Simulation summary

We ran PBEsol on PbAuNd in P-3m1 and found that its density of states within about 0.2 eV of the Fermi level is 1.838 states/eV per atom, its spin polarisation near the Fermi level is 64.82 %, its largest spin moment on one atom is 3.236 μB and its energy relative to the P63mc structure is 102.6 meV/atom.

We ran r2SCAN on LaB6 in Pm-3m (-3% biaxial strain in the (111) plane, other dimensions held) and found that its density of states within about 0.2 eV of the Fermi level is 0.120 states/eV per atom, its energy relative to the unstrained cell is 26.84 meV/atom and its mean in-plane stress, positive in tension is -14.64 GPa.

When TaCuS2 in P63mc (-1.5% biaxial strain in the (0001) plane) is calculated with r2SCAN, the density of states within about 0.2 eV of the Fermi level is 0.023 states/eV per atom.

When GaInSb₂ in Pmmn (pressurized to 8 GPa) is calculated with PBE, the density of states within about 0.2 eV of the Fermi level is 0.407 states/eV per atom.

We ran PBE on face-centered cubic Re and found that its density of states within about 0.2 eV of the Fermi level is 0.860 states/eV per atom, its mean Fermi velocity is 7.226 10⁵ m/s, its shear modulus (Hill average) is 186.9 GPa, its Young's modulus (Hill average) is 478.9 GPa, its elastic constant C11 is 557.1 GPa and its elastic constant C12 is 268.2 GPa. Experiment gives Re (P63/mmc) a shear modulus of 174 GPa. Experiment gives Re (hcp, P63/mmc) a Young's modulus of 460.91 GPa (annealed).

When rock-salt ScS is calculated with PBEsol, the density of states within about 0.2 eV of the Fermi level is 0.505 states/eV per atom and the mean Fermi velocity is 7.539 10⁵ m/s.

We ran LAK on SnNi₄Lu in F-43m (+1% (001) biaxial strain) and found that its density of states within about 0.2 eV of the Fermi level is 0.763 states/eV per atom.

When Al₃CuCo₂ in C2/m (-3.6% equibiaxial strain in (001), other strain components zero) is calculated with PBE, the density of states within about 0.2 eV of the Fermi level is 0.593 states/eV per atom, the spin polarisation near the Fermi level is -22.12 %, the largest spin moment on one atom is 0.477 μB, the energy relative to the unstrained cell is 37.29 meV/atom and the mean in-plane stress, positive in tension is -14.15 GPa.

When Mn2STe in P-6m2 is calculated with PBE (remark: doubtful), the density of states within about 0.2 eV of the Fermi level is 0.139 states/eV per atom.

When VTiHfN₃ in I4mm (-1.2% (001) biaxial strain) is calculated with PBEsol, the density of states within about 0.2 eV of the Fermi level is 0.472 states/eV per atom, the energy relative to the unstrained cell is 7.042 meV/atom and the mean in-plane stress, positive in tension is -9.512 GPa.

When PbAgCoFe in F-43m (pressurized to 12 GPa) is calculated with r2SCAN (remark: doubtful), the density of states within about 0.2 eV of the Fermi level is 0.595 states/eV per atom and the spin polarisation near the Fermi level is -52.04 %.

We ran PBEsol on Mo₃WNb in Fmm2 and found that its density of states within about 0.2 eV of the Fermi level is 0.504 states/eV per atom.

We ran PBE on VZrSi₂ in Pmc2₁ and found that its density of states within about 0.2 eV of the Fermi level is 0.669 states/eV per atom.

When InBP2 in R3m (+1.5% biaxial strain in the (10-10) plane) is calculated with LDA, the density of states within about 0.2 eV of the Fermi level is 0.086 states/eV per atom.

We ran PBE on TiSi in Cmmm (+1.6% equibiaxial strain in (010), other strain components zero) and found that its density of states within about 0.2 eV of the Fermi level is 0.566 states/eV per atom, its energy relative to the unstrained cell is 7.462 meV/atom and its mean in-plane stress, positive in tension is 4.994 GPa.

We ran rev-vdW-DF2 on PtTiSi₄ in F222 (pressurized to 20 GPa) and found that its density of states within about 0.2 eV of the Fermi level is 0.529 states/eV per atom.